## amorphous InGaZnO4 generated with a cooling rate of 270 K/ps, In atom (with a share of the trapped electrons; neighbours O at 2.05, 2.13 and 2.18 Å; nearest metal In at 2.80 Å; 4.16 Å from the defect) at an O vacancy holding one H (charge -1; as H on metal; the missing O was bonded to 2 In and 2 Ga; nearest metals Ga at 1.8 Å, Ga at 2.3 Å, In at 2.5 Å, Zn at 3.4 Å and In at 3.5 Å)
r2SCAN meta-GGA results
remark: a learned potential made the glass; the structure isn't a minimum in HSE06; it may ionize in a larger cell; metals trap two of the electrons, and in HSE06 such forms are almost never as stable as charge +1; includes a lasting rearrangement of the glass
s-electron gain inside the atomic sphere vs. the same atom with no defect: 0.20